Q: What does ωB97M-V//ωB97X-D3(BJ) give for the gas-phase dissociation Ge(dmamp)2⁻ (rearranged) → Ge(dmamp) + dmamp⁻ (dmamp: 1-dimethylamino-2-methyl-2-propoxo) (remark: not checked against measurements; the ion is at best metastable)?
A: The dissociation energy at 0 K is 1.66 eV.

Task: estimate the ωB97M-V//ωB97X-D3(BJ) result for the gas-phase dissociation SiMe2F2⁺ → SiMe2F⁺ + F (remark: not checked against measurements).
Answer: dissociation energy at 0 K 3.10 eV

Task: estimate the ωB97M-V//ωB97X-D3(BJ) result for the gas-phase dissociation CF3OCF=CF2⁺ → CF3OCCF2⁺ + F (parent molecule: perfluoro(methyl vinyl ether)) (remark: not checked against measurements).
Answer: dissociation energy at 0 K 4.73 eV

Task: estimate the ωB97M-V//ωB97X-D3(BJ) result for the gas-phase dissociation GaMe2(OMe)⁻ → GaMe(OMe) + CH3⁻ (remark: not checked against measurements; the ion is at best metastable).
Answer: dissociation energy at 0 K 3.11 eV

Q: What does ωB97M-V//ωB97X-D3(BJ) give for F⁻ formation from gas-phase TeO<sub>2</sub>F<sub>2</sub>⁻ by neutral loss of TeO<sub>2</sub>F (remark: not checked against measurements; unsure, as CCSD(T) disagrees)?
A: The dissociation energy at 0 K is 3.38 eV.

Task: estimate the ωB97M-V//ωB97X-D3(BJ) result for F⁻ formation from gas-phase SbOF⁻ by neutral loss of SbO (remark: not checked against measurements).
Answer: dissociation energy at 0 K 3.00 eV

Task: estimate the ωB97M-V//ωB97X-D3(BJ) result for the gas-phase dissociation MoMe(CO)3⁻ → Mo(CO)3 + CH3⁻ (remark: not checked against measurements; unsure, as CCSD(T) disagrees).
Answer: dissociation energy at 0 K 4.36 eV

Q: What does ωB97M-V//ωB97X-D3(BJ) give for Cl⁻ formation from gas-phase ZrCl(OH)⁻ by neutral loss of Zr(OH) (remark: not checked against measurements)?
A: The dissociation energy at 0 K is 2.62 eV.

Task: estimate the ωB97M-V//ωB97X-D3(BJ) result for the gas-phase dissociation GeHI⁻ → GeH + I⁻ (remark: not checked against measurements).
Answer: dissociation energy at 0 K 1.30 eV

Q: What does ωB97M-V//ωB97X-D3(BJ) give for the SnF<sub>2</sub>(OH)⁺ + OH dissociation channel of isolated SnF<sub>2</sub>(OH)<sub>2</sub>⁺ (remark: not checked against measurements)?
A: The dissociation energy at 0 K is 1.43 eV.

Task: estimate the ωB97M-V//ωB97X-D3(BJ) result for the gas-phase dissociation IrCp(CO)(OH2)⁻ (in loosely held pieces) → IrCp(OH2)⁻ (as loosely held pieces) + CO (remark: not checked against measurements).
Answer: dissociation energy at 0 K 3.27 eV

Q: What does ωB97M-V//ωB97X-D3(BJ) give for the breakup of the free negative ion H<sub>2</sub>CS⁻ into HCS⁻ and H fragments (remark: not checked against measurements)?
A: The dissociation energy at 0 K is 3.54 eV.

Task: estimate the ωB97M-V//ωB97X-D3(BJ) result for the IrOBr<sub>3</sub>⁺ + Br dissociation channel of the isolated, rearranged IrOBr<sub>4</sub>⁺ ion (remark: not checked against measurements).
Answer: dissociation energy at 0 K 1.26 eV

Task: estimate the ωB97M-V//ωB97X-D3(BJ) result for the gas-phase dissociation AlMe2(CH2SiMe3)⁻ → AlMe2 + CH2SiMe3⁻ (remark: not checked against measurements; the ion is at best metastable).
Answer: dissociation energy at 0 K 2.78 eV

Task: estimate the ωB97M-V//ωB97X-D3(BJ) result for the gas-phase dissociation InEt2(hmds)⁺ → InEt(hmds)⁺ + C2H5 (hmds: bis(trimethylsilyl)amido) (remark: not checked against measurements).
Answer: dissociation energy at 0 K 0.70 eV

Q: What does ωB97M-V//ωB97X-D3(BJ) give for the gas-phase dissociation InCl3(NMe3)⁻ → InCl2(NMe3) + Cl⁻ (remark: not checked against measurements)?
A: The dissociation energy at 0 K is 1.84 eV.

Task: estimate the ωB97M-V//ωB97X-D3(BJ) result for the gas-phase dissociation SbH2(NH2)⁺ → SbH(NH2) + H⁺ (remark: not checked against measurements).
Answer: dissociation energy at 0 K 7.57 eV

Q: What does ωB97M-V//ωB97X-D3(BJ) give for the breakup of the free negative ion BiOF⁻ into BiO⁻ and F fragments (remark: not checked against measurements)?
A: The dissociation energy at 0 K is 4.47 eV.

Q: What does ωB97M-V//ωB97X-D3(BJ) give for the gas-phase dissociation AlMe2(nPr)⁻ → AlMe(nPr)⁻ + CH3 (remark: not checked against measurements; the ion is at best metastable)?
A: The dissociation energy at 0 K is 2.50 eV.

Task: estimate the ωB97M-V//ωB97X-D3(BJ) result for Br⁻ formation from gas-phase IrO<sub>2</sub>Br⁻ by neutral loss of IrO<sub>2</sub> (remark: not checked against measurements).
Answer: dissociation energy at 0 K 2.30 eV

Task: estimate the ωB97M-V//ωB97X-D3(BJ) result for the gas-phase dissociation MoH2F⁻ → MoH2⁻ + F (remark: not checked against measurements).
Answer: dissociation energy at 0 K 5.63 eV

Q: What does ωB97M-V//ωB97X-D3(BJ) give for the gas-phase dissociation C2F5COF⁺ → CF3CFCFO⁺ + F (parent molecule: pentafluoropropionyl fluoride) (remark: not checked against measurements)?
A: The dissociation energy at 0 K is 2.81 eV.

Q: What does ωB97M-V//ωB97X-D3(BJ) give for the fragmentation pathway [MoOF<sub>3</sub>]⁺ → MoF<sub>3</sub> + [O]⁺ (gas phase) (remark: not checked against measurements)?
A: The dissociation energy at 0 K is 10.35 eV.

Task: estimate the ωB97M-V//ωB97X-D3(BJ) result for the gas-phase dissociation CFClI⁻ → CFI⁻ + Cl (remark: not checked against measurements).
Answer: dissociation energy at 0 K 3.44 eV

Q: What does ωB97M-V//ωB97X-D3(BJ) give for the gas-phase dissociation c-C3F6O⁻ (rearranged) → C3F5O (SMILES FC(F)(F)[C]1OC1(F)F) + F⁻ (parent molecule: hexafluoropropylene oxide) (remark: not checked against measurements)?
A: The dissociation energy at 0 K is 3.52 eV.

Task: estimate the ωB97M-V//ωB97X-D3(BJ) result for the gas-phase dissociation Ta(NtBu)(NEt2)⁻ → Ta(NtBu) + NEt2⁻ (remark: not checked against measurements).
Answer: dissociation energy at 0 K 3.70 eV

Q: What does ωB97M-V//ωB97X-D3(BJ) give for the reaction MoF<sub>4</sub>Cl⁺(g) → MoF<sub>3</sub>Cl⁺(g) + F(g) (remark: not checked against measurements)?
A: The dissociation energy at 0 K is 3.26 eV.

Q: What does ωB97M-V//ωB97X-D3(BJ) give for the gas-phase dissociation TiCp2Cl⁺ → TiCp2 + Cl⁺ (remark: not checked against measurements)?
A: The dissociation energy at 0 K is 10.31 eV.

Task: estimate the ωB97M-V//ωB97X-D3(BJ) result for the gas-phase dissociation Zr(OMe)4(CO)⁻ → Zr(OMe)3(CO)⁻ + OCH3 (remark: not checked against measurements).
Answer: dissociation energy at 0 K 3.93 eV

Q: What does ωB97M-V//ωB97X-D3(BJ) give for the gas-phase dissociation Ta(NEt2)2⁻ → Ta(NEt2) + NEt2⁻ (remark: not checked against measurements; a ground state's spin is unsure)?
A: The dissociation energy at 0 K is 3.36 eV.

Task: estimate the ωB97M-V//ωB97X-D3(BJ) result for the reaction ReO<sub>2</sub>(NH<sub>2</sub>)⁺(g) → ReO(NH<sub>2</sub>)⁺(g) + O(g) (remark: not checked against measurements).
Answer: dissociation energy at 0 K 6.05 eV

Q: What does ωB97M-V//ωB97X-D3(BJ) give for the gas-phase dissociation Ta(NH2)3⁺ → Ta(NH2)2 + NH2⁺ (remark: not checked against measurements)?
A: The dissociation energy at 0 K is 9.73 eV.